Computed values

* cassiterite (SnO2), point defect Y(Sn), charge 0, spin 1/2, about Cs symmetry, nucleus: Sn with 6 O at 1.99 to 2.15 Å, 2.15 Å from the atom with the most spin: HSE06 (remark: the isotropic part lacks core polarization) smallest-magnitude principal value of the ¹¹⁹Sn hyperfine tensor 96.3 MHz, A(¹¹⁹Sn) principal value (middle in magnitude) 104 MHz, largest-magnitude principal value of the ¹¹⁹Sn hyperfine tensor 116 MHz